[r2SCAN] cubic Ga1 In1 La2 in Fm3̄m, (110) surface plane, 16.2 Å film: surface formation energy = 0.85 J/m²
[MACE-MPA-0 (machine-learned potential)] YCoAl2 in Cmcm, (001) surface, 3.5 Å film: surface formation energy = 1.54 J/m²
[r2SCAN] LiNbO3-type MgSnO₃, (112̄0) surface plane, 7.9 Å film: surface formation energy = 1.79 J/m²
[BEEF-vdW] Si2CGe in Fmm2, (110) surface, 13.0 Å film (remark: doubtful: it includes the strain energy of another functional's geometry): surface formation energy = 1.12 J/m²
[r2SCAN+D3(BJ)] RbO2 in C2/c, (010) surface, 4.5 Å film: surface formation energy = 0.34 J/m²
[WC] tetragonal Cu1 Rh2 W1 in I4/mmm, (100) surface plane, 9.6 Å film (remark: doubtful: it includes the strain energy of another functional's geometry): surface formation energy = 3.06 J/m²
[HSE12s] orthorhombic Al3 Cu1 Ru2 in Pmma, (001) surface plane, 12.6 Å film (remark: doubtful: it includes the strain energy of another functional's geometry): surface formation energy = 1.42 J/m²
[r2SCAN+D3(BJ)-ATM] orthorhombic In1 Ru3 Sc2 in Cmmm, (100) surface plane, 4.4 Å film: surface formation energy = 2.11 J/m²
[SevenNet-0 (machine-learned potential)] Sr4SbTe2Cl in I4/mmm, (100) surface, 6.5 Å film: surface formation energy = 0.23 J/m²
[HSE06] monoclinic C6 Ti1 Zr5 in C2/m, (100) surface plane, 20.8 Å film (remark: doubtful: it includes the strain energy of another functional's geometry): surface formation energy = 1.61 J/m²
[SevenNet-l3i5 (machine-learned potential)] tetragonal S1 Sc2 in P4/nmm, (100) surface plane, 10.8 Å film: surface formation energy = 1.04 J/m²
[r2SCAN] orthorhombic Cu2 Mg1 S2 Se2 Si1 in Fmm2, (110) surface plane, 8.3 Å film: surface formation energy = 0.76 J/m²
[PBEsol] rhombohedral Au2 Cu1 Sr1 in R3̄m, (101̄0) surface plane, 5.1 Å film: surface formation energy = 0.96 J/m²
[r2SCAN+SOC] MnP-type WP in Pnma, (010) surface plane, 8.1 Å film (remark: doubtful: it includes the strain energy of another functional's geometry): surface formation energy = 2.15 J/m²
[PET-MAD-S 1.6 (machine-learned potential)] Mg4Pd5Au in P4/mmm, (110) surface, 6.8 Å film: surface formation energy = 1.22 J/m²
[HSE06] orthorhombic Au1 S2 Sc1 Se1 Sn1 in Cmcm, (010) surface plane, 7.0 Å film: surface formation energy = 0.15 J/m²